First-principles data

## the reaction BH3* + F* → BH2* + HF* on Mo(110) precovered with 7.1 F per nm², 1.12 nm² cell
r2SCAN+rVV10//rev-vdW-DF2 results
remark: not checked against measurements; the layer rearranges into a higher form than its reference, and a lower one may exist; an adsorbed state may be short-lived
ΔE_r (each adsorbed species calculated separately): 0.94 eV

## the reaction Ru(cymene)(chd)* → Ru(cyclo[C(C(CH3)2)CHCHC(CH3)CHCH])(chd)* + H* on Ru(0001), chd: 1,3-cyclohexadiene, cymene: p-cymene
rev-vdW-DF2 results
remark: this method puts whole depositions too far uphill; a bond is so stretched that an adsorbate may be little more than its pieces
ΔE_r (each adsorbed species calculated separately): -2.29 eV

## amorphous SiO2 after drying, with exposed, strained Si and a free OH coverage of 1.4 per nm², reaction O-H* + SiMe3(NMe2) → O-SiMe3* + HNMe2 (SiMe3(NMe2) = (dimethylamino)trimethylsilane), 1.45 nm² surface unit cell
optB88-vdW//r2SCAN+rVV10 results
remark: not checked against measurements; one patch of a glass that a learned potential made; the slab has a lower form
reaction energy from the separated reactants to the adsorbed products: -1.71 eV
energy of the separated products relative to the separated reactants: -1.10 eV
by-product desorption energy: 0.61 eV

## surface step H2O2* + Cl* → OOH* + HCl* on the (111) face of rhodium
RPBE//rev-vdW-DF2 results
remark: not checked against measurements; a bond is so stretched that an adsorbate may be little more than its pieces
ΔE_r (each adsorbed species calculated separately): 1.19 eV

## hydroxylated rutile-phase SnO2(110) bearing 4.7 terminal and 4.7 bridging OH groups per nm², reaction O-H* + O-InMe2* → (O)2InMe* + CH4 (later ligand exchange; following O-H* + InMe3 → O-InMe2* + CH4; the grafted In is bonded to one O and one OH of the surface), surface cell area 1.29 nm²
rev-vdW-DF2//r2SCAN+rVV10 results
remark: not checked against measurements; sensitive to the slab's thickness
reaction energy with products at infinite separation: -0.33 eV
pre-desorption reaction energy (to adsorbed products): -0.50 eV
product desorption energy: 0.17 eV

## reaction IrO(EtCp)* → IrO* + (EtCp)* on Ir(211)
rev-vdW-DF2 results
remark: this method puts whole depositions too far uphill
ΔE_r (each adsorbed species calculated separately): -1.00 eV

## reaction TiCpCl3* → Ti(cyclo[CCHCHCHCH])Cl3* + H* on Si-terminated C49-TiSi2(021) (axes a < c < b)
rev-vdW-DF2 results
remark: this method puts whole depositions too far uphill
ΔE_r (each adsorbed species calculated separately): -0.80 eV

## the reaction Si2H6* + F* → SiH3SiH2* + HF* on W(110)
RPBE//rev-vdW-DF2 results
remark: not checked against measurements; an adsorbate has partly split
ΔE_r (each adsorbed species calculated separately): 1.14 eV